First-principles data

Formula  Space group  System  Theory  Remark  Result
Fe2Pd2Ni3Pt3  P1  -  r2SCAN-L  -  density of states within about 0.4 eV of the Fermi level 0.878 states/eV per atom; spin polarisation near the Fermi level -51.55 %; largest spin moment on one atom 3.122 μB
Sc4C2SbP  P-6m2, No. 187  point defect Bi_Sb, on 1 of 4 sublattice sites  LDA  doubtful: it includes the strain energy of another functional's geometry  substitution energy 0.3 eV